First-principles data

compound, symmetry, functional, electronic DOS in a window of about ±0.4 eV centered on the Fermi energy [states/eV per atom], maximum zone-centre phonon frequency ω_max of the modelled cell [cm-1]
Ga2TiV2, "P4/mbm, no. 127", PBEsol, 0.844, 351.8